Simulation summary

Formula & Symmetry & Case & Theory & Remark & Result \\
\hline
cubic Cu (copper) & Fm$\bar{3}$m, no. 225 & cleavage fracture on a (100) plane decorated with Ni_Cu substitutional defects, Ni in the uncleaved crystal, Ni areal density 3.92 nm⁻², i.e. 1 per 4 primitive 2D cells, uncharged cell, interlayer spacing 1.79 Å at the cut & r2SCAN & - & partial charge on nickel from Bader analysis -0.08 e; d$_{min}$(Ni-Cu) 2.513 Å \\
cubic CoSi$_{2}$ (cobalt disilicide) & Fm$\bar{3}$m, no. 225 & cleavage fracture on a (111) plane decorated with Ni_Co substitutional defects, fluorite-type, 2.05 Ni/nm² (1 per 4 in-plane primitive cells), charge-neutral cell, cleaved between planes 1.53 Å apart, Si-terminated on both sides, Ni in the bulk before cleavage & r2SCAN & - & partial charge on nickel from Bader analysis -1.20 e; d$_{min}$(Ni-Si) 2.325 Å; length increase ΔL perpendicular to the sheet -0.02 Å \\
Ni interstitial in a-AlN & - & charge state -1, averaged over the lowest-energy site in each cell & r2SCAN & a learned potential made the glass; charge or spin leaves the guest in some cells & atoms-in-molecules (AIM) charge on Ni -0.66 e; net spin moment 1 Bohr magnetons \\
extra Ni atom in organosilicate glass (SiCOH) with CH$_{2}$ as a quarter of its bridges & - & charge q = +1, average of all cells & r2SCAN & the glass is a bond-switching model & Ni Bader charge, transition-state configuration of migration 0.76 e; transition-state total magnetic moment for migration 1 Bohr magnetons; d$_{min}$(Ni–X), X = any atom, migration saddle point 1.76 Å; strain energy of the amorphous host at the migration saddle point 0.70 eV \\